First-principles data

Within SevenNet-0 (machine-learned potential), Mg2AsO5 (Pnnm) (-1% uniaxial strain along [010]) is found to have an E_strained − E_unstrained of 0.320 meV atom⁻¹ and a stress along the uniaxial loading direction (positive for tension) of -0.747 GPa.
Within PBEsol, Sc2GaN3 (P-3m1) is found to have a static k value of 46.
RuTiS₄ (Cmmm) was studied in PBEsol, where its lattice constant a equals 7.835 angstrom, its b-axis length equals 7.885 angstrom, its c-axis length equals 3.485 angstrom, its theoretical density equals 4.276 g cm⁻³, its average nearest-neighbor distance ⟨d_NN⟩ equals 2.327 angstrom and its shortest Ru–neighbor distance in the first coordination shell equals 2.300 angstrom.
Nb₃AsP₂ (Cm) (Cm ordering, 42% unlike pairs) was studied in PET-OMAD-S (machine-learned potential) (remark: without LO-TO splitting), where its maximum zone-center phonon frequency (no LO-TO splitting) equals 391 1/cm.